{"formula": "Ir2OS3", "sg": "No. 1", "xc": "r2SCAN+rVV10", "atomic volume [Å³ per atom]": 15}
{"formula": "Nb8Si", "sg": "C2/m", "xc": "DFT-r2SCAN", "ΔEf [eV per atom]": -0.2}
{"formula": "Cr3Fe3Ga2B", "sg": "No. 189", "case": "double counting: fixed, bands: r2scan, kelvin: 600", "xc": "r2SCAN+DMFT at 600 K with a fixed double counting", "magnetic-ion contribution to the states at the poorer edge of the DMFT gap (0 if there is no gap or a wide band sets it) [%]": 0.00}
{"formula": "Gd2PdAuSe5", "sg": "No. 11", "xc": "r2SCAN+rVV10", "ΔEf [eV per atom]": -1.2}
{"formula": "Cu4Bi2O", "sg": "P21", "xc": "r2SCAN+rVV10", "magnetic moment per atom [μ_B/atom]": 0.0}
{"formula": "Ga2Ge", "sg": "Cmcm", "xc": "DFT-r2SCAN", "mass density [g/cm^3]": 5.82, "E_compound − E_competing phases [meV atom⁻¹]": 57, "E_coh per atom [eV per atom]": 3.13, "density of states at the Fermi level [per eV per atom]": 0.10}
{"formula": "ZrSi2S6", "sg": "No. 10", "xc": "r2SCAN+rVV10", "magnetic moment per atom [μ_B/atom]": 0.0}
{"formula": "V6SiO8", "sg": "P63mc", "xc": "DFT-HSE06", "ΔEf [eV per atom]": -2.5}
{"formula": "NaMnVO4", "sg": "No. 62", "case": "(100) surface plane", "xc": "r2SCAN+U+rVV10", "surface energy γ [J/m2]": 0.9}
{"formula": "Ti15CrAl16", "sg": "P4/mmm", "xc": "DFT-r2SCAN", "mass density [g/cm^3]": 3.89, "E_coh per atom [eV per atom]": 4.52, "density of states at the Fermi level [per eV per atom]": 0.581}
{"formula": "Mg2PdF6", "sg": "No. 162", "xc": "DFT-r2SCAN", "highest magnetic moment on any atom [μB]": 1.47, "magnetization [T]": 0.00, "energy advantage of parallel spin alignment over the best alternative arrangement [meV per magnetic atom]": -6}
{"formula": "YAgTa2Te6", "sg": "No. 2", "xc": "r2SCAN+rVV10", "atomic volume [Å³ per atom]": 28}
{"formula": "NaSr2Ni2O6", "sg": "C2/c", "xc": "r2SCAN+U", "magnetic moment per atom [μ_B/atom]": 0.0}
{"formula": "Cu4WO5", "sg": "No. 136", "xc": "DFT-r2SCAN", "atomic volume [Å³ per atom]": 13}
{"formula": "Cs2Ag2HgZnAs2", "sg": "No. 12", "xc": "r2SCAN+rVV10", "atomic volume [Å³ per atom]": 32}
{"formula": "Sc2Re", "sg": "No. 6", "xc": "DFT-r2SCAN", "ΔEf [eV per atom]": -0.1}